rhombohedral Bi6GeTe10 (R-3m)
functional: r2SCAN+rVV10
highest phonon frequency: 152 cm-1
widest phonon gap: 0 cm-1

monoclinic Cu2As2O7 (copper pyroarsenate) (C2/m)
functional: r²SCAN
remark: has imaginary modes
highest phonon frequency: 1021 cm-1

cubic Mo3Co3C (molybdenum cobalt carbide) (Fd-3m)
functional: r²SCAN
highest phonon frequency: 658 cm-1
widest phonon gap: 247 cm-1